gas-phase dissociative electron attachment e⁻ + GeEtCl2 → GeEtCl⁻ + Cl; CCSD(T)//ωB97X-D3(BJ) (remark: not checked against measurements); thermochemical threshold energy at 0 K 1.56 eV